Calculated properties

amorphous SiO2 surface model (OH coverage = 4.1 nm⁻²), band of the Si-O stretch of O bonded to Hf and Si (mixed with the motion of the slab's own bonds; one mode per cell) at the reacting site after the step O-H* + HfCl4 → O-HfCl3* + HCl, 1.5 nm² cell by GGA-PBEsol (remark: not checked against measurements; one small patch, and a learned potential made the glass; the product may have lower forms; rough, from few k-points) => per-cell infrared absorption intensity summed over x and y in the surface plane 390 km/mol